formula, space group, system, method, remark, result
"freestanding HfO2 membrane with (110) faces and 6 cation layers, derived from the tetragonal P42/nmc polymorph", -, "indexed on a 3.6 × 3.6 × 5.2 Å cell, with 2 NH3 taken up on each face per 26 Å² cell", r2SCAN on r2SCAN+rVV10 geometries, "not checked against measurements; the film left that phase as it relaxed, and what it became depends on the search; the phase may yet survive in DFT; the bare film was held to its symmetry", [E(slab + n NH3) − E(bare slab) − n E(NH3)]/n -1.389 eV
"W_3/α-cristobalite SiO2(101), F coverage 4.9 per nm²", -, "lowest form found, unreacted with the surface", DFT (PBEsol), the same calculation in r2SCAN+rVV10 missed its lab check; a much lower form may have been missed; rests on an intact structure that is metastable against reacting with the surface; the flat form isn't level, "binding energy per atom relative to isolated adatoms (positive = bound) 4.04 eV; adatom detachment energy (one atom, final state an isolated adatom) 5.77 eV; E_form per atom (vs. bulk metal) 5.02 eV; average energy per atom needed to remove all atoms of the cluster from the surface to vacuum as free atoms 4.12 eV"
Ta, P42/mnm, Si migration by the interstitial mechanism, PBEsol on r2SCAN geometries, not checked against measurements; activation energies built on it missed their lab check, E_m (3D) 1.23 eV
a-InGaZnO4 at a low density of 5.24 g/cm³, -, "Ga atom (bonded to 4 O; 2.68 Å from the defect) at an O vacancy holding two H (charge +2; as one H on metal and a hydroxyl; the missing O was bonded to 2 Ga and 1 Zn; nearest metals Ga at 1.8 Å, Zn at 2.0 Å, Ga at 2.7 Å, Zn at 3.1 Å and Zn at 3.6 Å)", r2SCAN meta-GGA, "not checked against measurements; a learned potential made the glass; without the cell's charged background, about 0.2 eV higher per unit of positive charge; with the core hole its sign may differ", Ga 1s XPS binding energy shift (initial-state approximation) referenced to the mean of all Ga sites in the defect-free film 0.54 eV; initial-state gallium 1s core-electron binding energy minus that of the same atom without the defect 0.52 eV
F-covered TiN(100) surface with N/Ti termination (atomic F adlayer), -, 1.07 nm² cell, optB88-vdW//rev-vdW-DF2, not checked against measurements; the surface itself rearranges, "mean formation energy per adsorbate at 14.9 per nm², against F2(g) -3.62 eV"
Cl-loss channel forming PO2⁻ in DEA to gaseous PO2Cl, -, -, B2GP-PLYP-D3(BJ)//ωB97X-D3(BJ), not checked against measurements, thermochemical threshold at 0 K 0.06 eV
third transition state in the aqueous cleavage of the Si-O bond of SiF2-O in the ring SiF2O(SiH2O)4 (a cluster model of SiO2) by H3PO4, -, "3 further explicit waters, etchant at 1 mol/L, associative path; at this point: Si-O breaks", B3LYP-D4/C-PCM, -, Si(central)–O(leaving) bond length 2.347 Å; unsigned wavenumber of the imaginary mode 135 cm^-1
glassy Ga2O3, -, "Ga atom (with a share of the trapped electrons; neighbours O at 1.92, 1.98, 2.00 and 2.05 Å; nearest metal Ga at 2.63 Å; 1.58 Å from the defect) at an O vacancy (charge 0; the missing O was bonded to 3 Ga; nearest metals Ga at 1.5 Å, Ga at 1.6 Å, Ga at 2.5 Å, Ga at 3.3 Å and Ga at 3.3 Å)", r2SCAN meta-GGA, a learned potential made the glass, n_s(defect) − n_s(no defect) within the same atom's sphere 0.07
CH3C(CH2)NC(CH3)NCCH2 adsorbed on Ni-terminated δ-Ni2Si(100) (axes b < a < c), -, -, RPBE//rev-vdW-DF2, the same calculation in rev-vdW-DF2 missed its lab check on binding energies, "harmonic-oscillator adsorption free energy at 10 Pa, 200 °C 0.28 eV; harmonic-oscillator adsorption free energy at 10 Pa, 300 °C 0.64 eV; harmonic-oscillator adsorption free energy at 10 Pa, 400 °C 0.99 eV"
gaseous Ta(O)H, -, name: hydridooxotantalum, r2SCAN-D4//ωB97X-D3(BJ), "the singlet is spin-contaminated, so the true gap may differ much; a ground state's spin is unsure", ΔE(triplet → singlet) excluding zero-point energy 0.05 eV
gaseous Zn(SiMe3), -, name: (trimethylsilyl)zinc, ωB97M-V without VV10//ωB97X-D3(BJ), -, permanent dipole moment (PDM) 1.02 D
the reaction RuCl4* + AlCl2* → AlCl3* + RuCl3* on Al-terminated RuAl(100), -, -, harmonic transition-state theory on RPBE//rev-vdW-DF2, "the saddle is only one stage's, and another may be higher; DFT didn't follow the whole path", "log10 of the forward rate coefficient in s⁻¹ per surface site at 200 °C, for unit coverages of the reactants 6.6; log10 of the forward rate coefficient in s⁻¹ per surface site at 300 °C, for unit coverages of the reactants 7.6; log10 of the forward rate coefficient in s⁻¹ per surface site at 400 °C, for unit coverages of the reactants 8.2"
single Cs atom on free-standing monolayer 1H-WS2 with a single W vacancy, -, at the transition state for passing through, r2SCAN+rVV10, -, atom-to-midplane distance of the sheet 0.00 Å; net Bader charge of Cs 0.63 e; μ_Cs (Hirshfeld) 0.05 μ_B; spin moment of the whole cell (N↑ − N↓) 1 μ_B; shortest Cs-S distance 2.89 Å; shortest Cs-W distance 3.28 Å
gas-phase protolysis IrCp(CO)2 + HI → IrI(CO)2 + CpH, -, -, transition-state theory with Eckart tunneling on PW6B95-D3(BJ)//ωB97X-D3(BJ), the same calculation in ωB97M-V missed its lab check on rates, common logarithm of the high-pressure limiting rate coefficient in cm³ molecule⁻¹ s⁻¹ at 100 °C -28.2; common logarithm of the high-pressure limiting rate coefficient in cm³ molecule⁻¹ s⁻¹ at 200 °C -25.2; common logarithm of the high-pressure limiting rate coefficient in cm³ molecule⁻¹ s⁻¹ at 300 °C -23.2; common logarithm of the high-pressure limiting rate coefficient in cm³ molecule⁻¹ s⁻¹ at 400 °C -21.7
SiH3I_ads → SiH3_ads + I_ads on silicon-terminated TiSi2(111) with the C54 structure, -, -, rev-vdW-DF2, not checked against measurements; a pose with a barely broken bond is lower, "reaction energy E_rxn, non-interacting separate adsorbates -0.71 eV"
amorphous Si3N4 surface with 4.3 NH2 nm⁻² and 4.3 NH nm⁻², -, "reaction [C2H3O2]* + RuCp2 → C5H5* + [C2H3O2]Ru(C5H5) (RuCp2 = bis(cyclopentadienyl)ruthenium) at a full inhibitor layer of acetic acid (bound by AcOH + NH2* → C2H3O2* + NH3; 4.3 per nm²), less one molecule per cell,, 1.16 nm² cell, gas at 10 Pa", transition-state theory on HSE06-D3(BJ)//r2SCAN+rVV10, "not checked against measurements; from a constrained structure, not a true saddle; its edge-sharing tetrahedra may be unusually reactive; one patch of a glass that a learned potential made; the final products' energy is unknown; the slab has a lower form; with estimated vibrations", "log10 of the net turnover frequency in s⁻¹ at 150 °C, neglecting competing reactions -50.8; log10 of the net turnover frequency in s⁻¹ at 250 °C, neglecting competing reactions -41.2; log10 of the net turnover frequency in s⁻¹ at 350 °C, neglecting competing reactions -34.7"
"amorphous mixed oxide of indium, gallium and zinc in the atomic proportions 1:1:4", -, "O atom (neighbours Ga at 1.87 Å (which has 4 O), Zn at 2.01 Å (5 O), Zn at 2.02 Å (4 O), Zn at 2.09 Å (4 O)), defect-free, quenched sample 3, 1 eV broadening, energy scale calibrated to ZnO's measured peak", LAK with a full core hole on r2SCAN geometries, not checked against measurements; a learned potential made the glass, "σ_peak (O K-edge absorption, 1st of 3 peaks) 1.24 Mb; σ_peak (O K-edge, 2nd of 3 peaks) 0.73 Mb; O K-edge absorption cross section at the 3rd of 3 peaks 0.50 Mb"
fivefold site of ScF3(100), -, "ligand transfer F* + SiCl2(CH3)2 → Cl* + SiFCl(CH3)2, which hands Cl to a top Sc atom (originally bonded to 5 F), 1.62 nm² cell", HSE06-D3(BJ)//r2SCAN+rVV10, r2SCAN+rVV10 missed its lab check on barriers, "E(TS) − E(adsorbed state) 0.69 eV; E_TS − E_separated reactants -0.29 eV; reverse activation energy from the adsorbed products 0.81 eV; maximum energy climb along the path through desorption, from any state to a later one 0.77 eV"
gaseous NbF2Cl, -, name: chlorodifluoroniobium, ωB97M-V//ωB97X-D3(BJ), a ground state's spin is unsure, anion relaxation energy (E_relaxed − E_neutral geometry) -0.14 eV
diffusion of the Al vacancy along the coincidence interface of Al3Sc(111) with Ti(0001), -, "matched at 1:4 surface cells, rotated by 0°, Ti strained by -1.6% and -1.6%", RPBE, the same calculation in r2SCAN missed its lab check; an idealized interface, "migration barrier E_m, [10-1] direction 0.98 eV; migration barrier E_m, [-12-1] direction 0.98 eV; lowest activation energy for migration along the boundary minus that in the bulk 0.08 eV; migration barrier in the easiest direction minus the bulk's, plus the segregation energy 0.35 eV"
gas-phase dissociative ionization e⁻ + InEt(hmds) → In(hmds)⁺ + C2H5 + 2 e⁻, -, hmds: bis(trimethylsilyl)amido, ωB97M-V//ωB97X-D3(BJ), not checked against measurements, thermochemical threshold at 0 K 8.19 eV
gas-phase ion-pair formation e⁻ + SnMe3(Me-amd) → SnMe3⁺ + Me-amd⁻ + e⁻, -, "Me-amd: N,N'-dimethylacetamidinato", ωB97M-V//ωB97X-D3(BJ), not checked against measurements, thermochemical threshold at 0 K 7.76 eV
gas-phase reaction GaEt → GaH + C2H4, -, -, CCSD(T)//PBE0-D3(BJ), not checked against measurements, "reaction enthalpy change, ΔH_rxn (298 K) 112.9 kJ/mol"
"amorphous mixed oxide of indium, gallium and zinc in the atomic proportions 2:1:2", -, "O atom (bonded to 2 In and 1 Ga; 3.06 Å from the defect) at an O vacancy holding two H (charge +2; as one H on metal and a hydroxyl; the missing O was bonded to 3 In and 1 Ga; nearest metals Ga at 1.8 Å, In at 2.3 Å, In at 2.5 Å, In at 2.5 Å and Ga at 3.6 Å)", r2SCAN meta-GGA, such values missed their lab check; a learned potential made the glass, ¹⁷O C_Q 6.08 MHz; electric field gradient asymmetry parameter 0.08